Calculated properties

At the r2SCAN level, a (321) slab of V6CrSi (space group Pm-3) shows a surface energy of 2.7 J/m².
According to r2SCAN, a (101) slab of TiTa2B2 (space group P4/mbm) has a surface energy of 3.4 J/m².
According to r2SCAN+U, a (110) slab of weberite-type Na2MgCrF7 has a surface energy of 0.8 J/m².
According to r2SCAN, a (103) slab of TaMo2 (space group I4/mmm) has a surface energy of 3.0 J/m².
At the r2SCAN level, a (10-11) slab of Ti6GaC (space group R-3) shows a surface energy of 2.0 J/m².
At the r2SCAN level, the (321) surface of Hf3TaRu4 (space group Im-3m) shows a surface energy of 2.5 J/m².
At the r2SCAN level, the (101) surface of CaZnBi2 (space group I4/mmm) shows a surface energy of 0.4 J/m².
At the r2SCAN level, a (100) slab of disodium hexatitanate (space group C2/m) shows a surface energy of 0.7 J/m².
According to r2SCAN+rVV10, a (10-12) slab of LiScSeS (space group P3m1) has a surface energy of 0.6 J/m².
At the PBEsol level, a (013) slab of MgAlSi (space group Pnma) shows a surface energy of 0.8 J/m².
According to r2SCAN+rVV10, a (100) slab of Hf3Si (space group P42/n) has a surface energy of 2.4 J/m².
At the r2SCAN+rVV10 level, a (121) slab of Ti2GeO6 (space group Ibam) shows a surface energy of 0.9 J/m².
At the r2SCAN+rVV10 level, a (100) slab of calcium scandium oxide (space group Pnma) shows a surface energy of 1.5 J/m².
At the r2SCAN+rVV10 level, a (131) slab of Li4PdCrO6 (space group C2) shows a surface energy of 1.1 J/m².
According to r2SCAN+rVV10, the (111) surface of Sr2LaBiO6 (space group P21/c) has a surface energy of 1.1 J/m².
According to r2SCAN, a (110) slab of cuspidine-type Gd4Ga2O9 has a surface energy of 1.1 J/m².